First-principles data

According to r²SCAN, a Nb dopant on a Ta site (NbTa) in Ta2Mo9 (space group P-1, no. 2) (1/6 substitution) has a density of states N(E) averaged over approximately EF ± 0.4 eV of 0.477 states/eV per atom.
According to PBEsol, a Li dopant on a Zr site (LiZr) in rock salt ZrC (space group Fm-3m, no. 225) (1/16 substitution) has an energy of substitution of 6.14 eV.
At the HSEsol level, a Cu dopant on a Mg site (CuMg) in ordered CaMg0.5Zn1.5 (space group P6_3/mmc, no. 194) (1/6 substitution) shows a density of states N(E) averaged over approximately EF ± 0.4 eV of 0.435 states/eV per atom.
At the LAK level, a Ta dopant on a Ti site (TaTi) in Ti2Rh5Si (space group Pbam, no. 55) (25% Ta doping) shows a density of states N(E) averaged over approximately EF ± 0.4 eV of 0.318 states/eV per atom.
At the PBEsol level, a slab model of the (11-20) surface of TaTiSi2 (~7 Å thick ({110} of the parent cubic lattice), outermost Si replaced by C) shows a vacuum work function of 4.76 eV.
According to r2SCAN+SOC, a (110)-oriented surface of HgSb2 (space group I4_1/amd, no. 141) (slab thickness = 8.2 Å) has an E_vac − E_VBM of 4.44 eV.
According to r²SCAN, Ti3MnCo4 (space group Im-3m, no. 229) has a density of states N(E) averaged over approximately EF ± 0.4 eV of 0.559 states/eV per atom, a spin polarisation in the vicinity of the Fermi level of 69.66 %, a maximum local spin moment of 3.486 μ_B and a ΔH_mix relative to TiCo (Pm-3m) and MnCo (Pm-3m) of -47.84 meV per atom.
According to HSE06+D3, TlCl3 (space group C2/m, no. 12) has a bulk modulus K of 12 GPa.
At the r2SCAN+D3(BJ)+SOC level, Sr substituting for Bi in Bi2O2Te (space group I4/mmm) (1 in 10) (remark: doubtful: it includes the strain energy of another functional's geometry) shows an energy of substitution of -4.45 eV.
At the PET-OMat-S (machine-learned potential) level, a (110)-oriented surface of Ti2Ga3 (space group P4/m, no. 83) (slab thickness = 8.8 Å) shows an E_surf of 1.84 J/m^2.
At the PBEsol level, CrAs2 (space group Cmc2_1, no. 36) shows a Voigt–Reuss–Hill shear modulus of 96.02 GPa, an E_VRH of 236.7 GPa, a Poisson's ratio (Voigt–Reuss–Hill average) of 0.232, an aggregate compressional wave velocity VP of 6.064 km/s, a transverse wave speed cT in a polycrystalline solid of 3.580 km/s and a Debye temperature (elastic) of 479.8 K.
At the HSEsol level, the (11-20) surface of Au3Zn (space group P-6m2) (4.4 Å film) shows a density of states N(E) averaged over approximately EF ± 0.2 eV of 0.292 states/eV per atom.
According to LDA, a (110)-oriented surface of Cs2Al2P2S (space group C2/m, no. 12) (slab thickness = 11.2 Å) has an EA of 1.54 eV.
According to PBEsol, a (100) film of Ni5Ge (about 11 Å thick, with Pt for the outermost Ni) has a density of states N(E) averaged over approximately EF ± 0.2 eV of 1.237 states/eV per atom, a spin polarisation in the vicinity of the Fermi level of -24.98 % and a maximum local spin moment of 0.277 μ_B.
At the N12 level, CdAlSbS (space group R3m, no. 160) shows an orientationally averaged effective hole mass (harmonic average) of 0.186 m_0.
At the PBEsol level, a (11-20)-oriented surface of HfSi2 (space group P6_222, no. 180) (slab thickness = 10.6 Å) shows a density of states N(E) averaged over approximately EF ± 0.2 eV of 0.521 states/eV per atom.